Ga₂Au₂MgSr [P3̄m1]; OFR2 (remark: doubtful: it includes the strain energy of another functional's geometry); ΔEf -0.61 eV per atom
Ti2VSi6 [C222]; PBEsol; ΔEf -0.64 eV per atom
UNi4Pt [R3m]; MACE-MPA-0 (machine-learned potential); ΔEf -0.31 eV per atom
LuY₃Si₄ [Cm]; mBEEF; ΔEf -0.80 eV per atom
UAuSn [P63/mmc]; r²SCAN; ΔEf -0.35 eV per atom
SmCo2Ge2 [I4/mmm]; r²SCAN (remark: doubtful: it includes the strain energy of another functional's geometry); ΔEf -0.49 eV per atom
Pd2Au2Cu [C2/m]; PET-OMat-S (machine-learned potential); ΔEf -0.11 eV per atom
Th₂PAsO [P2/m]; PBEsol; ΔEf -1.87 eV per atom
Cr₆N₂AsP [I4̄2m]; HSE06 (remark: doubtful); ΔEf 0.00 eV per atom
zinc hexafluorotitanate (ZnTiF₆) [R3̄]; PET-MAD-S 1.6 (machine-learned potential); ΔEf -3.30 eV per atom
MoTaS₂Te₂ [Pm], two-dimensional crystal, 1-layer slab; rVV10; ΔEf -0.49 eV per atom
ZnCaGe₂N₄ [I4̄]; MACE-MPA-0 (machine-learned potential); ΔEf -0.41 eV per atom